DFT results

Calculations on substitutional Se on the As site in zinc-blende indium arsenide (q = +1) with PBEsol (remark: the host's gap nearly or wholly closes in this functional) yield a radial force constant k_r between Se and each of its 4 nearest In neighbours of 2.7 eV/Å².